First-principles data

ordered W0.5Mo0.5(0 0 1) (space group Imma), 13.3 Å film by DFT-PBEsol → calculated band gap 0.00 eV
L10 iron platinum(1 1 0), 5.7 Å film by DFT (LDA) → net moment 1.71 μB per atom
ordered Sc0.6Al0.4N(0 1 0) (space group Immm), 8.8 Å film by DFT-PBEsol → calculated smallest direct gap 0.718 eV
massicot (lead(II) oxide), Ag substitutional on Pb, 1 in 16 by DFT (LDA) (remark: doubtful: it includes the strain energy of another functional's geometry) → substitution energy 3.06 eV
MnCoCuAl(1 1 0) (space group P4mm), 6.3 Å film by DFT-PBE (remark: not the ground state) → mean distance to the nearest neighbour 2.473 Å, distance between the film's outermost nuclei 4.378 Å, shortest distance between two atoms 2.392 Å
Si2GeC (space group P-4m2) by GFN1-xTB (tight binding) → density of states within about 0.4 eV of the Fermi level 0.112 states/eV per atom, shear modulus (Hill average) 65.97 GPa, Young's modulus (Hill average) 168.4 GPa, Poisson's ratio (Hill average) 0.276, longitudinal speed of sound in a polycrystal 7.715 km/s, transverse speed of sound in a polycrystal 4.290 km/s
NaMnP(1 0 0) (space group P4/nmm), 3.8 Å film by DFT-PBE → density of states within about 0.2 eV of the Fermi level 0.679 states/eV per atom, spin polarisation near the Fermi level -61.43 %, largest spin moment on one atom 2.689 μB
titanium monosilicide (TiSi), (100)-cut slab, about 10 Å thick, with Cu for the outermost Si by DFT-PBE → work function 3.07 eV
PdSe2 (space group Pa-3), (001) surface, 15.8 Å film by DFT (LDA) → density of states within about 0.2 eV of the Fermi level 0.572 states/eV per atom
ordered Mg0.5Cd0.5Se (space group P6_3mc), Br substitutional on Se (next to 1 Cd and 3 Mg), 25% Br by PBEsol+D3 (remark: doubtful) → net spin moment of the cell 0.333 μB, largest spin moment on one atom 0.140 μB
LaSi2TaO8 (space group I-4m2), Ge substitutional on Si (site 2 of 2), 1 in 6 by MACE-MPA-0 (machine-learned potential) → substitution energy 3.23 eV
Y7ScIn4N12 (space group I4/mmm) by DFT-PBEsol → calculated band gap 0.17 eV
FeCoPd (space group I4mm), neutral Pd vacancy, 27-atom cell by DFT-PBE → mean outward shift of the defect site's first shell of neighbours -0.026 Å, largest shift of a host atom 0.047 Å
Na2TaNbO6 (space group C2) by optB88-vdW → volume 13.7 Å³ per atom
BaSrCuO3(0 1 0) (space group Imm2), 4.0 Å film by DFT (LDA) (remark: doubtful: it includes the strain energy of another functional's geometry) → surface energy 1.13 J/m²
potassium tantalate (KTaO3) (space group P4/mmm), neutral Ta vacancy, under -1% of biaxial strain in the (001) plane, 30-atom cell, from the pure elements by DFT-r2SCAN (remark: doubtful: it includes the strain energy of another functional's geometry) → defect formation energy 19.43 eV
AuInTe2 (space group R3m), Br substituting for Te (next to 3 Au and 1 In), 1 in 14 by DFT-r2SCAN → density of states within about 0.4 eV of the Fermi level 0.178 states/eV per atom
HfOs (space group R-3m), neutral Hf vacancy, under +2% of biaxial strain in the (111) plane, 32-atom cell by DFT-PBE → mean outward shift of the defect site's first shell of neighbours 0.045 Å, largest shift of a host atom 0.089 Å
InGaNAs (space group P3m1) by PET-OMat-S (machine-learned potential) → elastic constant C44 21.09 GPa, Poisson's ratio (Hill average) 0.306, Vickers hardness (empirical estimate) 5.337 GPa, longitudinal speed of sound in a polycrystal 4.679 km/s, transverse speed of sound in a polycrystal 2.474 km/s, elastic Debye temperature 305.1 K
Sc2Ge2S5 (space group P-3m1) by rVV10 → density 3.410 g/cm³, mean distance to the nearest neighbour 2.629 Å, lattice constant a 3.810 Å, lattice constant c 15.32 Å, mean distance from S to its 3 nearest neighbours 2.643 Å
zinc-blende InP (space group F-43m), (110) surface, 16.7 Å film by HSE06@PBE → calculated band gap 1.65 eV [lab value: bulk InP (sphalerite, F-43m): band gap 1.35 eV (at Γ)]
Cu2MnGaTe4 (space group I-4), Ge substitutional on Ga, 1 in 4 by DFT-PBE → density of states within about 0.4 eV of the Fermi level 0.291 states/eV per atom, spin polarisation near the Fermi level 61.45 %, net spin moment of the cell 16.92 μB, largest spin moment on one atom 3.867 μB
SnSi2Ge3(0 1 0) (space group Imm2), 6.1 Å film, hydrogen-capped by DFT-PBEsol → distance between the film's outermost nuclei other than H 4.219 Å, shortest distance between two atoms other than H 2.376 Å
MnP-type platinum silicide, Ge substitutional on Si, 12.5% Ge by DFT (LDA) → density of states within about 0.4 eV of the Fermi level 0.243 states/eV per atom
MoMn(0 1 0) (space group Cmmm), 12.7 Å film by DFT-PBEsol → surface energy 2.89 J/m²
rock-salt tin telluride(0 0 1), 16.0 Å film by SCAN → calculated band gap 0.33 eV [lab value: bulk SnTe (NaCl type, Fm-3m): band gap 0.3 eV]
TeSe5 (space group C2) by LAK (remark: doubtful: it includes the strain energy of another functional's geometry) → energy of formation 0.03 eV per atom
zinc-blende cadmium sulfide(1 1 0) (space group F-43m), 8.3 Å film by DFT-PBE → surface energy 0.34 J/m²
TaWS2Se2 (space group P3m1), Sc substitutional on Ta, 1 in 4 by PBE+D3(BJ) → density of states within about 0.4 eV of the Fermi level 0.271 states/eV per atom
CoNi4AlSi4 (space group Cmmm) by SCAN (remark: doubtful: it includes the strain energy of another functional's geometry) → energy of mixing from CoNi4Al5 and CoNi4Si5 in the Cmmm structure -14.55 meV/atom
TiRuO4(1 0 0) (space group Cmmm), 9.7 Å film by DFT-PBEsol → work function 5.77 eV
rutile zinc fluoride(0 0 1) (space group P4_2/mnm), 4.7 Å film by DFT (LDA) → calculated band gap 4.31 eV [lab value: bulk ZnF2 (P42/mnm): band gap 7.0 eV]